Calculated properties

Calculations on ScAuGe [P63mc] (+1% biaxial strain in the (0001) plane) with PBE (remark: doubtful) yield a density of states within about 0.2 eV of the Fermi energy of 0.186 states/eV per atom.

Calculations on tetragonal TiAgAl2 [P4/mmm] with r2SCAN yield a density of states within about 0.2 eV of the Fermi energy of 0.464 states/eV per atom, a mean Fermi speed of 4.826 10⁵ m/s, an arithmetic mean of the Voigt and Reuss shear moduli of 66.46 GPa, a VRH-averaged elastic modulus E of 168.1 GPa, an elastic tensor component C11 of 192.4 GPa and an elastic tensor component C12 of 79.66 GPa.

Calculations on fcc lanthanum with r2SCAN yield a density of states within about 0.2 eV of the Fermi energy of 1.812 states/eV per atom, a mean Fermi speed of 4.133 10⁵ m/s, an arithmetic mean of the Voigt and Reuss shear moduli of 10.35 GPa, a VRH-averaged elastic modulus E of 26.90 GPa, an elastic tensor component C11 of 30.65 GPa and an elastic tensor component C12 of 18.21 GPa. In experiments on it, the C11 is 34.5 GPa (fcc, single crystal, 298 K, metastable fcc phase) and the C12 is 20.4 GPa (fcc, single crystal, 298 K, metastable fcc phase). In experiments on La (dhcp, P63/mmc), the shear modulus is 14.3 GPa (300 K). In experiments on La (α, dhcp, P63/mmc), the Young's modulus is 36.6 GPa.

Calculations on cubic Mo3Cu [Pm-3m] with PBEsol yield a density of states within about 0.2 eV of the Fermi energy of 0.575 states/eV per atom, a mean Fermi speed of 6.251 10⁵ m/s, an unscreened plasma energy averaged over polarisation directions of 6.932 eV and a product of resistivity and electron mean free path, averaged over directions of 7.235 10⁻¹⁶ Ω m².

With PBEsol, we obtain for tetragonal RuNiSi2 [P4/mmm] a density of states within about 0.2 eV of the Fermi energy of 0.344 states/eV per atom, a mean Fermi speed of 4.762 10⁵ m/s, an arithmetic mean of the Voigt and Reuss shear moduli of 80.60 GPa, a VRH-averaged elastic modulus E of 217.2 GPa, an elastic tensor component C11 of 351.5 GPa and an elastic tensor component C12 of 174.7 GPa.

Calculations on hexagonal TiNbN2 [P-6m2] with PBEsol yield a density of states within about 0.2 eV of the Fermi energy of 0.616 states/eV per atom, a mean Fermi speed of 2.440 10⁵ m/s, an arithmetic mean of the Voigt and Reuss shear moduli of 187.6 GPa, a VRH-averaged elastic modulus E of 466.5 GPa, an elastic tensor component C11 of 555.8 GPa and an elastic tensor component C12 of 186.9 GPa.

Calculations on Hf2Pd [I4/mmm] with WC yield a density of states within about 0.2 eV of the Fermi energy of 0.602 states/eV per atom and a mean Fermi speed of 4.785 10⁵ m/s.

Calculations on NaTl-type NaIn with r2SCAN yield a density of states within about 0.2 eV of the Fermi energy of 0.155 states/eV per atom and a mean Fermi speed of 7.110 10⁵ m/s.

Calculations on orthorhombic BaSn [Cmcm] with r2SCAN yield a density of states within about 0.2 eV of the Fermi energy of 0.293 states/eV per atom, a mean Fermi speed of 3.448 10⁵ m/s, an unscreened plasma energy averaged over polarisation directions of 1.628 eV and a product of resistivity and electron mean free path, averaged over directions of 85.81 10⁻¹⁶ Ω m².

Calculations on cubic barium (Ba) [Im-3m] with rSCAN yield a density of states within about 0.2 eV of the Fermi energy of 1.271 states/eV per atom and a mean Fermi speed of 3.759 10⁵ m/s.

With r2SCAN, we obtain for CsCl-type RuTi a density of states within about 0.2 eV of the Fermi energy of 0.227 states/eV per atom, a mean Fermi speed of 7.584 10⁵ m/s, an unscreened plasma energy averaged over polarisation directions of 4.699 eV and a product of resistivity and electron mean free path, averaged over directions of 16.64 10⁻¹⁶ Ω m².

With rev-vdW-DF2, we obtain for B2 TiOs a density of states within about 0.2 eV of the Fermi energy of 0.215 states/eV per atom, an arithmetic mean of the Voigt and Reuss shear moduli of 139.3 GPa, a VRH-averaged elastic modulus E of 353.6 GPa, an elastic tensor component C11 of 471.8 GPa, an elastic tensor component C12 of 148.0 GPa and an elastic tensor component C44 of 125.9 GPa.